With GGA-PBEsol, we obtain for ZrFe4Au (No. 216) (-1% isotropic strain within the (001) plane) a volume of 13.1 Å³/atom.